When monoclinic Nb4Co3Ir5 (space group P2/m, monoclinic) is calculated with HSE06 hybrid DFT, the computed band-gap energy is 0.00 eV.